Computed values

With RPBE//r2SCAN+rVV10, we obtain for Ru(0001) + 4.0 S/nm² (adsorbed on the bare surface) (surface area of 0.76 nm² per cell) (remark: r2SCAN+rVV10 missed its lab check on level shifts) an electronic work function of 4.93 eV and a ΔWF vs. unmodified surface of 0.13 eV.

Calculations on CH/Mo(321) (in-plane cell area 1.11 nm²) with rev-vdW-DF2 yield a work function at a coverage of 7.2 per nm² of 4.11 eV and a Δq_Bader per adsorbate (mean, negative for electron gain) at 7.2 nm⁻² of -0.98 e.

Calculations on atomic F overlayer on the Al-Ni co-terminated (110) face of NiAl (in-plane cell area 0.94 nm²) with rev-vdW-DF2 (remark: lies above a mixture of thinner and denser layers in rev-vdW-DF2) yield a work function at a coverage of 4.3 per nm² of 5.21 eV, a Δq_Bader per adsorbate (mean, negative for electron gain) at 4.3 nm⁻² of -0.94 e, a work function at a coverage of 6.4 per nm² of 6.12 eV, a Δq_Bader per adsorbate (mean, negative for electron gain) at 6.4 nm⁻² of -0.91 e, a work function at a coverage of 8.5 per nm² of 5.46 eV and a Δq_Bader per adsorbate (mean, negative for electron gain) at 8.5 nm⁻² of -0.93 e.

With PBEsol on rescaled r2SCAN geometries, we obtain for an isolated [110] wire in vacuum, 1.29 nm in diameter, of niobium monoarsenide [I4_1md] (36-atom Nb18As18 repeat unit) (remark: this method missed its lab check on elements' work functions; partly reconstructed from the ideal cut) a workfunction ϕ of 4.50 eV.

With r2SCAN+rVV10, we obtain for Ru on Mg(0001) in pseudomorphic registry (3 ML thick) an electronic work function (EWF) of 4.35 eV, a shortest distance between the first layer and substrate Mg atoms of 2.74 Å, a magnitude of the Hirshfeld spin population N↑ − N↓ per atom in the top layer of 1.75 μ_B and an εd − EF (top layer) of -1.43 eV.

Calculations on a free-standing 0.44 nm diameter [10-10] nanowire of MoP [P-6m2] (6 atoms per repeat, as Mo3P3) with r2SCAN meta-GGA (remark: this method missed its lab check on elements' work functions; partly reconstructed from the ideal cut; magnetic here, unlike the bulk, perhaps spuriously) yield a workfunction ϕ of 4.62 eV.

With r2SCAN meta-GGA, we obtain for a freestanding 1.23 nm (111) film of cobalt disilicide [Fm-3m] (slab of 12 atomic layers cleaved to leave Si 0.77 Å above the underlying Co plane on each face) (remark: this method missed its lab check on elements' work functions) a workfunction ϕ of 5.17 eV.

Calculations on an adlayer of acac on Ir(211) (1.82 nm² cell, acac: acetylacetonate) with rev-vdW-DF2 yield a work function at a coverage of 2.2 per nm² of 3.94 eV, a Δq_Bader per adsorbate (mean, negative for electron gain) at 2.2 nm⁻² of -0.58 e, a work function at a coverage of 2.7 per nm² of 3.81 eV, a Δq_Bader per adsorbate (mean, negative for electron gain) at 2.7 nm⁻² of -0.53 e, a work function at a coverage of 4.4 per nm² of 3.78 eV and a Δq_Bader per adsorbate (mean, negative for electron gain) at 4.4 nm⁻² of -0.45 e.